When a Ga atom (bonded to 5 O; 3.82 Å from the defect) at interstitial H (charge -1; as H on metal; nearest metals Zn at 1.7 Å, In at 2.1 Å, Zn at 2.9 Å, Ga at 3.0 Å and In at 3.2 Å) in glassy InGaZnO4 is calculated with LAK on r²SCAN geometries (remark: such values missed their lab check; a learned potential made the glass; usually not the lowest form at this charge; includes a lasting rearrangement of the glass), the ⁷¹Ga C_Q is -6.9 MHz.